barium borophosphate in P3221, boron self-interstitial (B_i) by r2SCAN with HSE06 band edges → ZPL position for electron capture by a center of charge +3 3.80 eV, reorganisation energy λ for electron capture by a centre of charge +3 2.94 eV, average phonon energy ⟨ħω⟩ for electron trapping at a defect of charge +3 27 meV, HR factor S, lower limit (e⁻ capture, charge state +3) 110.6, configuration-coordinate crossing-point barrier for electron capture by the +3 charge state 0.06 eV